DFT results

Task: estimate the PBEsol with a finer k-mesh on r2SCAN+rVV10 geometries result for a short-circuited CoSi2(110)/Hf0.5Zr0.5O2(001)/CoSi2(110) capacitor with a ferroelectric Pca2_1 film (8 cation planes thick, ordered alloy, fluorite-type CoSi2 strained to fit the film, abrupt single-domain model, polarization counted from cubic fluorite) (remark: the same calculation in HSE06 missed its lab check).
Answer: electron barrier (interface that the polarization points away from) 1.37 eV, electron barrier (interface that the polarization points toward) 1.47 eV, hole barrier (interface that the polarization points away from) 2.71 eV and hole barrier (interface that the polarization points toward) 2.62 eV

Q: What does PBEsol with a finer k-mesh on r2SCAN+rVV10 geometries give for a short-circuited Mo(110)/Hf0.5Zr0.5O2(001)/Mo(110) capacitor with a polar Pca2_1 film (8 cation planes thick, ordered alloy, bcc Mo strained to fit the film, abrupt single-domain model, polarization counted from cubic fluorite, with La in place of all the outermost cations and 1/2 O removed for each outermost cation at its top interface, polarized away from the top interface) (remark: the same calculation in HSE06 missed its lab check)?
A: The electron barrier (interface that the polarization points away from) is 1.98 eV, the electron barrier (interface that the polarization points toward) is 1.22 eV, the hole barrier (interface that the polarization points away from) is 2.05 eV and the hole barrier (interface that the polarization points toward) is 2.82 eV.

Q: What does LDA on r2SCAN+rVV10 geometries give for a shorted capacitor of tetragonal (P4mm) PbTiO3 (001) between Pt(001) electrodes (17 cation planes thick, ending in PbO, fcc Pt strained to fit the film, abrupt single-domain model, with La in place of all the outermost cations at its top interface, polarized away from the top interface) (remark: the same calculation in HSE06 missed its lab check; a band edge is near the Fermi level in r2SCAN+rVV10, so carriers may spill into the film)?
A: The electron barrier (interface that the polarization points away from) is 1.45 eV, the electron barrier (interface that the polarization points toward) is 0.69 eV, the hole barrier (interface that the polarization points away from) is 0.16 eV and the hole barrier (interface that the polarization points toward) is 0.92 eV.

Q: What does RPBE on r2SCAN+rVV10 geometries give for a HfO2(100) thin-film capacitor (tetragonal P42/nmc polymorph) with Si-terminated CoSi2(001) electrodes at zero bias (short circuit) (8 cation planes thick, clamped to the polar phase's lattice, pseudocubic indices, fourfold axis in the plane along the polar phase's long axis, fluorite-type CoSi2 strained to fit the film, abrupt single-domain model) (remark: the same calculation in HSE06 missed its lab check; the electrode is strained by up to 5.6%; the film's middle turned polar)?
A: The electron barrier (mean of both interfaces) is 1.90 eV and the hole barrier (mean of both interfaces) is 2.67 eV.

Task: estimate the PBEsol on r2SCAN+rVV10 geometries result for a t-phase (P42/nmc) HfO2(100) capacitor with shorted top and bottom W(110) electrodes (8 cation planes thick, clamped to the polar phase's lattice, pseudocubic indices, fourfold axis in the plane along the polar phase's long axis, bcc W strained to fit the film, abrupt single-domain model) (remark: the same calculation in HSE06 missed its lab check).
Answer: electron barrier (mean of both interfaces) 1.15 eV and hole barrier (mean of both interfaces) 3.38 eV

Q: What does PBEsol with a finer k-mesh on r2SCAN+rVV10 geometries give for a tetragonal PbTiO3(001) film (space group P4mm) between two short-circuited VO2-terminated SrVO3(001) electrodes (17 cation planes thick, ending in PbO, cubic perovskite SrVO3 strained to fit the film, abrupt single-domain model) (remark: the same calculation in HSE06 missed its lab check; carriers spilled into the film in r2SCAN+rVV10, so barriers and fields reflect a pinned band edge, not the interface)?
A: The electron barrier (interface that the polarization points away from) is 0.60 eV, the electron barrier (interface that the polarization points toward) is -0.33 eV, the hole barrier (interface that the polarization points away from) is 1.05 eV and the hole barrier (interface that the polarization points toward) is 1.98 eV.

Q: What does PBEsol with a finer k-mesh on r2SCAN+rVV10 geometries give for a ferroelectric o-phase (Pca21) ZrO2 (001) layer between two grounded W-terminated WN (0001) contacts (8 cation planes thick, NiAs-type WN strained to fit the film, abrupt single-domain model, polarization counted from cubic fluorite) (remark: the same calculation in HSE06 missed its lab check; the electrode is strained by up to 6.8%)?
A: The electron barrier (interface that the polarization points away from) is 1.69 eV, the electron barrier (interface that the polarization points toward) is 1.65 eV, the hole barrier (interface that the polarization points away from) is 2.18 eV and the hole barrier (interface that the polarization points toward) is 2.22 eV.

Task: estimate the HSE06 band edges on the r2SCAN+rVV10 line-up result for a ferroelectric orthorhombic (Pca2_1) HfO2 (001) film sandwiched between short-circuited VO2-terminated SrVO3(001) electrodes (8 cation planes thick, cubic perovskite SrVO3 strained to fit the film, abrupt single-domain model, polarization counted from cubic fluorite) (remark: this method missed its lab check; the electrode is strained by up to 7.2%; an electrode reconstructed; sensitive to spin).
Answer: electron barrier (interface that the polarization points away from) 2.92 eV, electron barrier (interface that the polarization points toward) 3.52 eV, hole barrier (interface that the polarization points away from) 3.26 eV and hole barrier (interface that the polarization points toward) 2.65 eV

Task: estimate the r2SCAN+rVV10 result for a shorted capacitor of polar (Pca21) Hf0.5Zr0.5O2 (001) between Al(110) electrodes (8 cation planes thick, ordered alloy, fcc Al strained to fit the film, abrupt single-domain model, polarization counted from cubic fluorite) (remark: the same calculation in HSE06 missed its lab check; the electrode is strained by up to 6.9%; an electrode reconstructed).
Answer: electron barrier (interface that the polarization points away from) 1.01 eV, electron barrier (interface that the polarization points toward) 1.31 eV, hole barrier (interface that the polarization points away from) 3.61 eV and hole barrier (interface that the polarization points toward) 3.31 eV

Task: estimate the PBEsol with a finer k-mesh on r2SCAN+rVV10 geometries result for a shorted capacitor of tetragonal (P4mm) KNbO3 (001) between Rh(001) electrodes (17 cation planes thick, ending in KO, fcc Rh strained to fit the film, abrupt single-domain model) (remark: the same calculation in HSE06 missed its lab check; a band edge is near the Fermi level in r2SCAN+rVV10, so carriers may spill into the film).
Answer: electron barrier (interface that the polarization points away from) 0.62 eV, electron barrier (interface that the polarization points toward) 0.06 eV, hole barrier (interface that the polarization points away from) 0.93 eV and hole barrier (interface that the polarization points toward) 1.49 eV

Q: What does LDA on r2SCAN+rVV10 geometries give for a ferroelectric o-phase (Pca21) Hf0.5Zr0.5O2 (001) layer between two grounded Ti-terminated TiN (111) contacts (8 cation planes thick, ordered alloy, rock-salt TiN strained to fit the film, abrupt single-domain model, polarization counted from cubic fluorite, with 1/2 O removed for each outermost cation at its top interface, polarized toward the top interface) (remark: the same calculation in HSE06 missed its lab check; the film became distorted at an interface)?
A: The electron barrier (interface that the polarization points away from) is 0.67 eV, the electron barrier (interface that the polarization points toward) is 0.51 eV, the hole barrier (interface that the polarization points away from) is 3.30 eV and the hole barrier (interface that the polarization points toward) is 3.46 eV.

Q: What does PBEsol on r2SCAN+rVV10 geometries give for a shorted capacitor of polar (Pca21) Hf0.5Zr0.5O2 (111) between Ru(0001) electrodes (6 cation planes thick, ordered alloy, at +2% biaxial strain, hcp Ru strained to fit the film, abrupt single-domain model, polarization counted from cubic fluorite) (remark: the same calculation in HSE06 missed its lab check)?
A: The electron barrier (interface that the polarization points away from) is 1.58 eV, the electron barrier (interface that the polarization points toward) is 1.75 eV, the hole barrier (interface that the polarization points away from) is 2.38 eV and the hole barrier (interface that the polarization points toward) is 2.21 eV.

Q: What does r2SCAN+rVV10 give for a short-circuited WN(0001)/AlN(0001)/WN(0001) capacitor with a wurtzite film and W-terminated electrodes (8 cation planes thick, NiAs-type WN strained to fit the film, abrupt single-domain model) (remark: the same calculation in HSE06 missed its lab check)?
A: The electron barrier (interface that the polarization points away from) is 2.33 eV, the electron barrier (interface that the polarization points toward) is 3.07 eV, the hole barrier (interface that the polarization points away from) is 2.61 eV and the hole barrier (interface that the polarization points toward) is 1.88 eV.

Q: What does HSE06 band edges on the r2SCAN+rVV10 line-up give for a short-circuited Rh(111)/HfO2(001)/Rh(111) capacitor with a polar Pca2_1 film (8 cation planes thick, fcc Rh strained to fit the film, abrupt single-domain model, polarization counted from cubic fluorite) (remark: this method missed its lab check; the electrode is strained by up to 5.8%)?
A: The electron barrier (interface that the polarization points away from) is 2.98 eV, the electron barrier (interface that the polarization points toward) is 3.38 eV, the hole barrier (interface that the polarization points away from) is 3.20 eV and the hole barrier (interface that the polarization points toward) is 2.80 eV.

Task: estimate the r2SCAN+rVV10 result for a shorted capacitor of tetragonal (P4mm) PbZr0.5Ti0.5O3 (001) between Cu(001) electrodes (17 cation planes thick, ending in PbO, ordered alloy, fcc Cu strained to fit the film, single domain) (remark: the same calculation in HSE06 missed its lab check; an interface reacted).
Answer: electron barrier (interface that the polarization points away from) 1.02 eV, electron barrier (interface that the polarization points toward) 0.96 eV, hole barrier (interface that the polarization points away from) 1.77 eV and hole barrier (interface that the polarization points toward) 1.83 eV

Task: estimate the TASK on r2SCAN+rVV10 geometries result for a tetragonal PbTiO3(001) film (space group P4mm) between two short-circuited SrO-terminated SrRuO3(001) electrodes (9 cation planes thick, ending in TiO2, cubic perovskite SrRuO3 strained to fit the film, abrupt single-domain model, polarity named as it started) (remark: the same calculation in HSE06 missed its lab check; the film is so thin that its interfaces distort its middle; the film lost most of its polarization as it relaxed; sensitive to spin).
Answer: electron barrier (interface that the polarization points away from) 0.92 eV, electron barrier (interface that the polarization points toward) 0.88 eV, hole barrier (interface that the polarization points away from) 1.41 eV and hole barrier (interface that the polarization points toward) 1.45 eV